Calculations on C12H10I3N2Sb in P-1 with r2SCAN+rVV10 yield a shear modulus G of 7.2 GPa, an elastic modulus of 18.9 GPa, a Poisson's ratio of 0.30, a ρ_calc of 2.77 g/cc, an inverse volume compressibility of 11.2 GPa and a universal anisotropic index of 11. Calculations on HoRh2Ge2 in I4/mmm, tetragonal with r²SCAN yield a shear modulus G of 70.7 GPa, an elastic modulus of 183 GPa, a Poisson's ratio of 0.30, a ρ_calc of 9.95 g/cc, an inverse volume compressibility of 149 GPa and a universal anisotropic index of 0.20. Calculations on Tb2Ni2In in P4/mbm, tetragonal with r²SCAN yield a shear modulus G of 39.4 GPa, an elastic modulus of 103 GPa, a Poisson's ratio of 0.31, a ρ_calc of 9.23 g/cc, an inverse volume compressibility of 88.1 GPa and a universal anisotropic index of 0.41. Calculations on K2Se3 in Cmc21 with r2SCAN+rVV10 yield a shear modulus G of 12.1 GPa, an elastic modulus of 30.1 GPa, a Poisson's ratio of 0.25, a ρ_calc of 3.51 g/cc, an inverse volume compressibility of 19.7 GPa and a universal anisotropic index of 0.21. In experiments on it, the density is 3.31 g/cm³ (directly measured, not X-ray density). Calculations on Ca4AgAu3 in I4/mmm, tetragonal with r²SCAN yield a shear modulus G of 20.4 GPa, an elastic modulus of 54.1 GPa, a Poisson's ratio of 0.33, a ρ_calc of 7.51 g/cc, an inverse volume compressibility of 51.7 GPa and a universal anisotropic index of 0.07. With r2SCAN+rVV10, we obtain for C10H10Br6N2O2U in P-1, triclinic a shear modulus G of 4.6 GPa, an elastic modulus of 12.4 GPa, a Poisson's ratio of 0.34, a ρ_calc of 3.13 g/cc, an inverse volume compressibility of 11.8 GPa and a universal anisotropic index of 4.3. Calculations on Ag3AlTe4 in I-42m, tetragonal with r2SCAN+rVV10 yield a shear modulus G of 5.7 GPa, an elastic modulus of 16.5 GPa, a Poisson's ratio of 0.44, a ρ_calc of 5.89 g/cc, an inverse volume compressibility of 49.6 GPa and a universal anisotropic index of 4.3. With r²SCAN, we obtain for W2CoNiP4 in P-3m1, trigonal a shear modulus G of 133 GPa, an elastic modulus of 332 GPa, a Poisson's ratio of 0.25, a ρ_calc of 9.56 g/cc, an inverse volume compressibility of 217 GPa and a universal anisotropic index of 0.16.